perovskite potassium nickel trifluoride, neutral K monovacancy (V_K), 40-site supercell
functional: vdW-DF2
remark: doubtful
net μ_spin per cell: 0.002 μB
largest single-site spin moment (m_max): 1.646 μB

La2W3O12 (C2/c), Cd substituting for La, 1 in 4
functional: revTPSS
net μ_spin per cell: 1 μB
largest single-site spin moment (m_max): 0.510 μB

VCu3S2Te2 (Cmm2), Cu-site Zn (Zn_Cu) (site 2 of 2), sublattice concentration 1/12
functional: r2SCAN+rVV10
net μ_spin per cell: 1 μB
largest single-site spin moment (m_max): 0.679 μB

CuSrNaF6 (P312), neutral Sr self-interstitial (Sr_i), 27-site supercell
functional: DFT-PBEsol
net μ_spin per cell: 4 μB
largest single-site spin moment (m_max): 1.115 μB

chalcopyrite magnesium germanium phosphide, P-site Sn (Sn_P), sublattice concentration 1/16
functional: r2SCAN+rVV10
net μ_spin per cell: 1 μB
largest single-site spin moment (m_max): 0.416 μB

NiFr2Cl6 (Fm-3m), neutral interstitial Cu atom (Cu_i), 36-site supercell
functional: DFT-PBEsol
net μ_spin per cell: 0.997 μB
largest single-site spin moment (m_max): 0.541 μB

TiZnSiO5 (Cc), Zn-site In (In_Zn), sublattice concentration 1/4
functional: GAM
net μ_spin per cell: 1 μB
largest single-site spin moment (m_max): 0.708 μB

CsGeO6I (P312), neutral interstitial F atom (F_i), 27-site supercell
functional: BLYP
net μ_spin per cell: 1 μB
largest single-site spin moment (m_max): 0.475 μB

ordered In0.4Al0.6P (Cm), neutral In-on-P antisite defect (In_P) (site 5 of 5), 30-site supercell
functional: rSCAN
net μ_spin per cell: 2 μB
largest single-site spin moment (m_max): 0.356 μB

Ba2OTe (P4/nmm), Te-site Sb (Sb_Te), 25% Sb-doped
functional: DFT-PBEsol
remark: doubtful: the moment doesn't fit the electron count, so bands are partly filled on this k-mesh
net μ_spin per cell: 0.750 μB
largest single-site spin moment (m_max): 0.195 μB

IrCsS2 (P63/mmc), S-site Sb (Sb_S), sublattice concentration 1/16
functional: DFT (LDA)
remark: doubtful
net μ_spin per cell: 0.246 μB
largest single-site spin moment (m_max): 0.033 μB

Fe2Mg (Fd-3m), neutral Fe monovacancy (V_Fe), 24-site supercell
functional: GAM
remark: doubtful
net μ_spin per cell: 39.33 μB